Simulation summary

When N4 Nb1 Ti2 Zr1 (#10) is calculated with DFT (r2SCAN), the Zr 4d partial density of states at the Fermi level per eV per Zr atom is 0.38, the Ti 3d partial density of states at the Fermi level per eV per Ti atom is 0.75, the Nb 4d partial density of states at the Fermi level per eV per Nb atom is 0.87 and the N 2p partial density of states at the Fermi level per eV per N atom is 0.13.